Calculated properties

| compound | symmetry | system | method | remark | mean electron mass [m_e] |
|---|---|---|---|---|---|
| Zn2SiF8 | C2/m | - | AM05 | - | 0.51 |
| InSe3 | P1 | - | r2SCAN+D3(BJ)-ATM | - | 0.31 |
| CsRb2Au3Sb2 | R-3m | - | DFT (r2SCAN) | doubtful | 0.34 |
| ZrTeSe4 | P2/m | - | mTASK | doubtful | 0.39 |
| BeCdHgTe3 | Cm | - | DFT-PBEsol | - | 0.08 |
| Cu2NbVO6 | R3 | - | DFT (r2SCAN) | doubtful | 2.16 |
| WMoS2Se2 | Pmc21 | - | r2SCAN+D3(BJ) | - | 0.62 |
| Ca2TeCl2 | P-3m1 | - | hybrid DFT (HSE06) | - | 0.49 |
| LiH2N | C2/c | sheet, 1 layer | MVS | - | 0.72 |
| GaAl3BAs5 | R3m | - | DFT (r2SCAN) | - | 0.11 |
| In6Al3GaP10 | Pm | - | DFT-PBEsol | - | 0.13 |
| GaAl4AsSb4 | R3m | - | hybrid DFT (HSE06) | - | 0.07 |